crystal & space group & system & functional & remark & surface energy σ [J/m^2] \\
\hline
Rb2CuTaS4 & Fddd & (100) surface, 6.9 Å film & rev-vdW-DF2 & doubtful: it includes the strain energy of another functional's geometry & 1.08 \\